BeZnS2, (010) film, about 12 Å thick ({10-10} on the underlying hexagonal axes), with Se for the outermost S; HSE06 hybrid DFT; IP: 6.21 eV
AlAsGa4Sb4 (010) surface (Cm), 4.3 Å film; DFT-LDA; IP: 5.01 eV
sodium tetraiodoaluminate (100) surface (I-4), 7.1 Å film; HSE06 hybrid DFT; IP: 7.26 eV
NiSTe, 2D form; HISS (remark: doubtful); IP: 4.47 eV
La2PbI2 (P-3m1), sheet, 1 layer; rVV10; IP: 4.45 eV
Ge2SeTe (P2_1/m), 2D form, 2 layers; DFT-LDA; IP: 4.52 eV
F8Ni2Pt (001) surface (C2/m), 12.5 Å film; r²SCAN+rVV10 (remark: not the ground state); IP: 7.37 eV
magnesium titanate (100) surface (P-1), 15.1 Å film; r2SCAN meta-GGA; IP: 5.80 eV
Pt2S3Se, 2D form; SCAN+rVV10; IP: 6.40 eV
Cs4ZnAs2 (R-3m), (11-20) surface, 15.4 Å film; HSE06 hybrid DFT; IP: 2.62 eV
BaCrO4Sr (010) surface (P2_1/m), 11.5 Å film; r2SCAN meta-GGA; IP: 3.48 eV
N2OTaY (010) surface (Pmc2_1), 18.4 Å film; r2SCAN meta-GGA; IP: 5.26 eV